Q: What does r2SCAN+rVV10 give for MnOF2 [Cmc2_1, orthorhombic] (remark: the magnetic order is undecided)?
A: The magnetic moment is 0.75 μB/atom.

Task: estimate the DFT (r2SCAN) result for CrRh2VO6 [R3, rhombohedral].
Answer: volume 10.2 Å³/atom